Relaxed structures from a DFT study of the reaction O-H* + O-InMe2* → (O)2InMe* + CH4 (later ligand exchange; following O-H* + InMe3 → O-InMe2* + CH4; the grafted In is bonded to two O of the surface) on hydroxylated monoclinic HfO2(001), with 7.6 bridging OH per nm²

They can include metastable forms, forms that only their symmetry keeps from distorting, and reference structures, such as a clean host or a free molecule. Many lattices were held, and may come from another functional. Learned potentials proposed many of the starting structures, and made any amorphous part.

A slab (1 C, 17 H, 32 Hf, 1 In and 72 O atoms), relaxed in r2SCAN+rVV10 with the first 36 atoms held:
123
Lattice="10.179 0 0 0 10.3684 0 0 0 27.5" pbc="T T F"
H 3.292 1.962 6
H 8.381 1.962 6.001
H 3.289 7.146 6
H 8.379 7.145 6
O 3.831 1.323 6.473
O 8.92 1.323 6.473
O 3.829 6.508 6.472
O 8.919 6.507 6.472
H 0.565 0.193 6.641
H 5.654 0.192 6.641
H 0.564 5.377 6.64
H 5.653 5.374 6.643
O 4.339 3.886 6.775
O 9.429 3.885 6.775
O 4.34 9.069 6.774
O 9.429 9.069 6.774
O 1.188 0.791 7.1
O 6.277 0.791 7.099
O 1.187 5.975 7.099
O 6.276 5.973 7.1
Hf 2.993 4.966 7.691
Hf 8.083 4.966 7.691
Hf 2.994 10.15 7.691
Hf 8.083 10.15 7.691
Hf 5.069 2.405 7.925
Hf 10.159 2.406 7.924
Hf 5.069 7.59 7.924
Hf 10.158 7.59 7.924
O 1.733 3.438 8.218
O 6.823 3.437 8.218
O 1.733 8.621 8.218
O 6.823 8.621 8.218
O 3.591 1.225 9.029
O 8.681 1.225 9.029
O 3.591 6.409 9.028
O 8.681 6.409 9.028
O 4.033 3.89 9.305
O 9.124 3.888 9.307
O 4.032 9.07 9.307
O 9.124 9.071 9.305
O 0.816 1.64 9.822
O 5.899 1.651 9.835
O 0.815 6.823 9.826
O 5.897 6.836 9.837
Hf 2.463 2.773 10.193
Hf 7.554 2.774 10.199
Hf 2.461 7.955 10.198
Hf 7.555 7.955 10.195
Hf 4.7 0.213 10.648
Hf 9.787 0.219 10.649
Hf 4.696 5.401 10.655
Hf 9.782 5.402 10.654
O 6.392 4.274 10.93
O 1.294 9.439 10.944
O 6.396 9.451 10.928
O 1.287 4.252 10.951
O 3.129 1.325 11.587
O 8.218 1.324 11.593
O 3.123 6.513 11.605
O 8.215 6.511 11.596
O 3.613 3.836 11.853
O 8.71 3.839 11.867
O 3.619 9.021 11.869
O 8.715 9.017 11.866
O 0.371 0.919 12.509
O 5.441 0.88 12.527
O 0.363 6.102 12.522
O 5.431 6.07 12.547
Hf 7.142 4.945 12.811
Hf 2.052 4.955 12.805
Hf 2.058 10.143 12.807
Hf 7.144 10.129 12.804
Hf 4.279 2.391 13.248
Hf 9.377 2.395 13.273
Hf 4.28 7.588 13.279
Hf 9.365 7.58 13.271
O 5.959 3.476 13.578
O 0.849 8.706 13.637
O 5.958 8.669 13.598
O 0.84 3.551 13.652
O 2.706 1.288 14.151
O 7.789 1.275 14.154
O 2.689 6.463 14.2
O 7.805 6.459 14.162
O 3.192 3.936 14.395
O 8.249 3.932 14.424
O 3.163 9.145 14.427
O 8.257 9.124 14.423
O 10.084 1.733 15.221
O 4.979 1.778 15.253
O 10.107 6.929 15.284
O 4.969 6.983 15.274
Hf 6.754 2.753 15.512
Hf 6.759 7.945 15.528
Hf 1.663 7.994 15.518
Hf 1.651 2.822 15.558
Hf 3.765 5.35 15.743
Hf 8.829 0.214 15.769
Hf 3.713 0.26 15.781
Hf 8.839 5.358 15.786
O 5.6 4.458 16.202
O 0.477 9.593 16.333
O 5.557 9.598 16.294
O 0.329 4.295 16.407
H 6.214 5.09 16.646
O 2.3 1.282 16.683
O 7.481 1.29 16.699
O 7.478 6.467 16.705
H 6.176 10.213 16.742
H 1.102 10.265 16.704
O 2.439 6.545 16.792
O 2.873 3.937 16.939
O 7.915 3.843 17.004
O 7.997 9.028 16.978
O 2.92 9.061 16.981
H 3.528 8.407 17.338
H 8.498 3.175 17.376
H 8.532 8.362 17.42
In 1.489 5.062 17.985
C 0.803 5.449 19.958
H 9.963 5.076 20.062
H 0.823 6.524 20.134
H 1.451 4.948 20.676
